uncovered (0001) face of cobalt, Ru atom (in C10H9Ru; bonded to 10 C) of reacted RuCp2 (split into C10H9Ru (on Co) and H (on Co)), θ = 1.19 nm⁻² | PBEsol ΔSCF on r2SCAN+rVV10 geometries (remark: not checked against measurements; other products may be lower; less sure for a transition metal in a compound) | core-level Ru 3d5/2 binding-energy shift (relative to Ru bonded to 10 C in gaseous RuCp2, after adding the adsorbate-free surface's work function) -0.26 eV
amorphous SiO2 surface bearing 4.1 OH groups per nm², reaction [C2H3O2]* + Ru(C6H6)(chd) → [C2H3O2]Ru(C6H6)* + chd (Ru(C6H6)(chd) = (benzene)(1,3-cyclohexadiene)ruthenium) at a full inhibitor layer of acetic acid (bound by AcOH + OH* → C2H3O2* + H2O; 3.4 per nm²), less one molecule per cell,, cell footprint 1.45 nm², gas pressure set to 10 Pa | transition-state theory on optB88-vdW//r2SCAN+rVV10 (remark: not checked against measurements; from a constrained structure, not a true saddle; one patch of a glass that a learned potential made; the constraint may raise the top; the slab has a lower form; the true top may be higher; with estimated vibrations) | log10 of the rate constant of the reaction from the adsorbed state in s⁻¹ (250 °C) -15.2
solution-phase reaction C2H5NO2 + [MoO3(C2H4NO2)(OH)]²⁻ → H2O + [MoO3(C2H4NO2)2]²⁻ (solvent: water), ligand, in any protonation state: glycinate | r2SCAN-D4/SMD//B3LYP-D4 with 12 explicit outer waters (remark: not checked against measurements, and ωB97M-V/SMD's mean absolute error on binding constants is 1.8 log units) | log10 of the equilibrium constant at 25 °C 4.7
surface reaction SiHOH_ads → OH_ads + SiH_ads on tetragonal WSi2(112), Si termination | harmonic transition-state theory on r2SCAN+rVV10//rev-vdW-DF2 (remark: the same calculation in rev-vdW-DF2 missed its lab check on barriers) | log10 of the forward rate constant in s⁻¹ (200 °C) 7.6 | log10 of the forward rate constant in s⁻¹ (300 °C) 8.5 | log10 of the forward rate constant in s⁻¹ (400 °C) 9.1
orthorhombic Lu3Os [Pnma], lattice parameters ordered b > a > c | DFT-r2SCAN | lattice constant a 7.266 Å | lattice constant b 8.749 Å | lattice constant c 6.128 Å
bare (0001) surface of α-Al2O3, ordered monolayer of the thiol C12H26S (R-SH → RS* + H*, R = dodecyl, H* on a surface anion), coverage 2.56 molecules nm⁻², 1 per surface cell | rev-vdW-DF2 (remark: this kind of calculation missed its lab check) | monolayer thickness (from the uncoated surface's top atom to the molecules', not counting H) 9.1 Å
substitutional W at the Al site 2.5 Å below the Al/Sc-terminated Al3Sc(111) surface | rev-vdW-DF2 (remark: this method missed its lab check on pure metals) | substitution energy (W taken from solid W, Al returned to solid Al) 1.41 eV | segregation energy (from the like site 4.9 Å deep, negative if this site is favored) -0.08 eV
amorphous In-Zn oxide (In:Zn = 1:3), O atom (bonded to 2 In and 2 Zn; to 3 In and 1 Zn without the defect; 2.17 Å from the defect) at an O vacancy holding one H (charge -1; as H on metal; the missing O was bonded to 3 In and 1 Zn; nearest metals In at 1.7 Å, Zn at 2.0 Å, Zn at 2.2 Å, Zn at 2.7 Å and Zn at 3.0 Å) | HSE06 on r2SCAN geometries (remark: such values missed their lab check; a learned potential made the glass; it may ionize in a larger cell; metals trap two of the electrons, and in HSE06 such forms are almost never as stable as charge +1) | quadrupole coupling C_Q of ¹⁷O 3.94 MHz
Si3N4 in the amorphous state, reaction Si-N + HF → Si-F + H-N of one molecule with one Si-N bond, single 1.78 Å bond picked for low TS energy, attacked Si 4-fold coordinated by N, leaving N 3-fold coordinated by Si with its other bonds at 116° and 125° to this one | r2SCAN+rVV10 (remark: a learned potential made the glass) | calculated gap of the cell at Γ (before the molecule comes) 3.24 eV | calculated gap of the cell at Γ (with the molecule beside it, before it reacts) 3.15 eV
oxidation of the Si–H bond in the SiGe cluster model SiH2(GeH3)–H by H2O2 in aqueous solution, stepwise oxidation mechanism, 3 additional explicit waters, etchant concentration 1 mol/L | B3LYP-D4/C-PCM (remark: this method missed its lab check) | Gibbs energy rise at 25 °C (between the two points that set ωB97M-V's barrier) 131.8 kJ/mol
clean (0001) facet of Ru, pentakis(dimethylamido)tantalum adsorbed on a full inhibitor layer of acetylacetone (enol) (bound by Hacac → C5H7O2* + ½ H2; 2.5 per nm²), less one molecule per cell,, cell footprint 1.57 nm², gas pressure set to 10 Pa | transition-state theory on rev-vdW-DF2//r2SCAN+rVV10 (remark: not checked against measurements; with estimated vibrations) | log10 of the equilibrium fractional coverage by the intact molecule, ignoring reactions (250 °C) -7.7
Au (FCC) Sigma 13 (510) STGB with tilt axis [001] | DFT-r2SCAN (remark: this method missed its lab check) | grain boundary energy 0.407 J/m² | excess volume per area 0.32 Å
4H-silicon carbide, substitutional tungsten on the silicon site, 4H polytype, charge +1, spin 1/2, on the quasi-cubic site of Si, about Cs symmetry, nucleus: C with 3 Si at 1.89 to 1.91 Å and 1 W at 2.01 Å, 2.01 Å from the atom with the most spin | DFT-HSE06 | principal ¹³C hyperfine value (smallest in size) -12.7 MHz | principal ¹³C hyperfine value (middle in size) -16.8 MHz | principal ¹³C hyperfine value (largest in size) -19.5 MHz | core-polarization part of the isotropic ¹³C hyperfine coupling 0.96 MHz
amorphous InGaZnO4 quenched at 270 K/ps, In atom (bonded to 6 O; 3.65 Å from the defect) at an O vacancy (charge +2; the missing O was bonded to 2 In and 2 Zn; nearest metals Zn at 1.6 Å, Zn at 1.9 Å, In at 2.5 Å, In at 2.6 Å and Ga at 3.0 Å) | DFT-r2SCAN (remark: such values missed their lab check, which had only other elements; a learned potential made the glass; includes a lasting rearrangement of the glass) | quadrupole coupling C_Q of ¹¹⁵In 172 MHz | field-gradient asymmetry η 0.82
Hf0.5Zr0.5O2 (orthorhombic, (100) orientation) on SiO2 (amorphous), Zr atom (bonded to 6 O at 2.04 to 2.36 Å; 2.1 Å from the defect's centre; 6.3 Å into the orthorhombic Hf0.5Zr0.5O2 from the interface) at an O vacancy (charge 0; 5.7 Å into the orthorhombic Hf0.5Zr0.5O2 from the interface) in a stack | HSE06 ΔSCF (remark: atoms' shifts narrowly missed their lab check; one small model of the interface; the alloy is an ordered stand-in) | core-level Zr 3d binding-energy shift (relative to the same atom without the defect) -1.07 eV
orthorhombic nickel diantimonide [Pnnm], r2SCAN cell and atomic positions, with b > a > c | r2SCAN + SOC | ballistic conductance per area (across the (111) plane) 0.506 ×10¹⁵ S/m²
O2 on Ir(111) in the presence of preadsorbed EtCp (1.9 ligands/nm²), supercell area of 1.61 nm² | RPBE//rev-vdW-DF2 (remark: the same calculation in rev-vdW-DF2 missed its lab check on clean surfaces; the clean surface's cell may differ in width) | change in adsorption energy from the clean surface (positive if weaker) -0.18 eV
AlN(10-10) slab with a single H adsorbed on every top-layer N and a single NH2 on every top-layer Al, band of the antisymmetric N-H stretch of weakly hydrogen-bonded NH2 bonded to Al and Mo (one mode per cell) at the reacting site after the step N-H* + MoO2Cl2 → N-MoO2Cl* + HCl, 0.9 nm² surface cell | r2SCAN+rVV10 (remark: the product may have lower forms) | harmonic wavenumber 3462 cm-1 | harmonic wavenumber with D in place of H 2544 cm-1
amorphous 2:1:2 indium-gallium-zinc oxide, 14 Ga atoms, defect-free, melt-quenched sample 1 | DFT-r2SCAN (remark: not checked against measurements; a learned potential made the glass) | mean initial-state Ga 1s binding-energy shift (of the 9 bonded to 4 O, relative to the mean of all) 0.04 eV | mean initial-state Ga 1s binding-energy shift (of the 5 bonded to 5 O, relative to the mean of all) -0.08 eV
V_Ge near the interface of a pseudomorphic Si0.75Ge0.25 epilayer on Si(001), at a depth of 4.9 Å in the Si0.75Ge0.25 from interface 1, with 1 Ge + 3 Si as nearest neighbors | DFT-HSE06 (remark: one site in one model; shallow levels aren't counted) | stable charge with the Fermi level at the VBM of Si0.75Ge0.25 0.00 e | stable charge with the Fermi level at the CBM of Si0.75Ge0.25 -2 e
perovskite-type SrTiO3/SrZrO3 superlattice with (110) interfaces, 1 and 1 cation planes in turn, stress-free, space group P21, pseudocubic axes a ≤ b, single domain at 0 K and fixed strain | DFT (LDA) (remark: the same calculation in r2SCAN+rVV10 missed its lab check; the cell is polar, so this may be a frozen ferroelectric's response; omits the quantum motion that keeps real SrTiO3 non-polar) | lowest principal static permittivity 26.2 | middle principal static permittivity 42.5 | highest principal static permittivity 55.7
overlayer of CH on Si-terminated TiSi(210) (b < c < a setting), supercell area of 0.97 nm² | r2SCAN+rVV10//rev-vdW-DF2 (remark: not checked against measurements) | mean formation energy per adsorbate (1.0 per nm², against CH4(g) and H2(g)) 1.28 eV | mean formation energy per adsorbate (4.1 per nm², against CH4(g) and H2(g)) 1.35 eV | mean formation energy per adsorbate (6.2 per nm², against CH4(g) and H2(g)) 1.45 eV | mean formation energy per adsorbate (8.2 per nm², against CH4(g) and H2(g)) 1.53 eV | mean formation energy per adsorbate (10.3 per nm², against CH4(g) and H2(g)) 1.60 eV | mean formation energy per adsorbate (12.3 per nm², against CH4(g) and H2(g)) 1.71 eV
amorphous 2:1:3 indium-gallium-zinc oxide, Zn atom (neighbours O at 1.93, 1.99, 2.14 and 2.36 Å; H at 1.77 Å; nearest metal Zn at 2.88 Å; 1.77 Å from the defect) at an O vacancy holding one H (charge +1; as H on metal; the missing O was bonded to 2 In and 1 Zn; nearest metals Zn at 1.8 Å, In at 2.0 Å, In at 2.3 Å, In at 3.3 Å and Zn at 3.5 Å) | DFT-r2SCAN (remark: such values missed their lab check; a learned potential made the glass) | quadrupole coupling C_Q of ⁶⁷Zn -19.4 MHz | field-gradient asymmetry η 0.59
crystalline silicon (Fd-3m) with 9.2×10²⁰ cm⁻³ of nitrogen impurities occupying 1.85% of the lattice sites, ordered neutral dopants, r2SCAN lattice parameters of the pristine host, site symmetry 3m, spin-orbit coupling neglected | HSE06 on r2SCAN geometries (remark: not checked against measurements; another form is close in energy, and other methods may prefer it; other states lie between the host-like edges) | calculated change in the band gap on doping (between the host-like band edges) 0.035 eV | calculated gap between the doped cell's filled and empty bands (at the sampled k-points) 0.225 eV
NiAs-type CuSn | RPBE | lattice constant a 4.240 Å | lattice constant c 5.140 Å; vs experimental value: a = 4.19, c = 5.086 Å (NiAs type)
the reaction CNH* → CN* + H* on Si-terminated NiSi2(111) | rev-vdW-DF2 (remark: this method missed its lab check) | activation barrier from the adsorbed reactant 0.64 eV
gas-phase dissociative ionization e⁻ + Rh(hfac)(CO) → Rh(hfac) + CO⁺ + 2 e⁻, hfac: hexafluoroacetylacetonato | B2GP-PLYP-D3(BJ)//ωB97X-D3(BJ) (remark: not checked against measurements; a ground state's spin is unsure) | thermochemical threshold energy at 0 K 16.27 eV
amorphous TiO2 with 4.1 OH per nm², (2,4-dimethylpentadienyl)(ethylcyclopentadienyl)ruthenium adsorbed, 1.46 nm² cell | optB88-vdW//r2SCAN+rVV10 (remark: not checked against measurements; one patch of a glass that a learned potential made) | molecular adsorption energy (negative if bound) -1.67 eV
interstitial H at the Σ5 (210)[001] symmetric tilt grain boundary in CsCl-type RuAl, most stable interstitial site, one solute atom per 1.19 nm² | DFT-r2SCAN (remark: not checked against measurements) | segregation energy from an interstitial site in bulk RuAl (negative if bound) -0.41 eV
initially bare Cu(111), after adding 9.1 Cl per nm², one impact of a neutral 25 eV Ar atom, incident along the normal, on a line that passes 0.30 Å from Cu 0.5 Å below the top and 1.30 Å from Cu 2.5 Å below the top, slab at 0 K | r2SCAN molecular dynamics (remark: one trajectory, not a mean) | greatest depth of the Ar (below the host's highest atom, negative above it) -0.70 Å | closest approach of the projectile to any Cl atom 2.66 Å | closest approach of the projectile to any Cu atom 1.39 Å | greatest recoil energy of any of the slab's Cu atoms 17.66 eV | greatest recoil energy of any of the slab's Cl atoms 0.25 eV
CO* dissociation to C* and O* on Rh(111) at a precoverage of 6.0 CO nm⁻², supercell area of 1.01 nm² | harmonic transition-state theory on rev-vdW-DF2 (remark: this method missed its lab check on clean surfaces' barriers) | log10 of the forward rate constant in s⁻¹ (200 °C) -18.8 | log10 of the forward rate constant in s⁻¹ (300 °C) -13.4 | log10 of the forward rate constant in s⁻¹ (400 °C) -9.7 | log10 of the backward rate constant in s⁻¹ (300 °C, per site at unit coverages) -0.7 | log10 of the reaction probability per collision from the gas (300 °C, if the layer doesn't block it) -13.1
aqueous-phase [Zn(C2HO4)(H2O)4]+, octahedral, singlet, ligand bound by 2 carboxyl O, protonated at carboxyl O; ligand, in any protonation state: oxalate | B3LYP-D4/C-PCM with no outer waters | highest harmonic wavenumber 3825 cm-1